Computed values

GLLB-SC gives Ca1 Mg2 Sb2 (P-3m1) (+3% biaxial strain in (0001), no Poisson relaxation) a hole mass (harmonic mean over directions) of 0.257 m_e.
r²SCAN predicts that Au2 S1 Se3 Si1 Sr1 (P1) has a hole mass (harmonic mean over directions) of 0.592 m_e.